Computed values

(101) trisodium vanadate surface (P-1) | r2SCAN | ionization energy: 5.15 eV
LiSiBO4 (I-4), (100) surface | r2SCAN | ionization energy: 7.77 eV